Computed values

At the MS2 level, monoclinic K$_{2}$SnGeCl$_{6}$ (Pm) shows an electron effective mass of 1.74 m_0.